| Crystal | Space group | System | Functional | Remark | Surface energy σ [J/m^2] |
|---|---|---|---|---|---|
| (11-20) trigonal FeCoNi surface | P3m1 | 6.1 Å slab | DFT-PBE | doubtful: it includes the strain energy of another functional's geometry | 2.25 |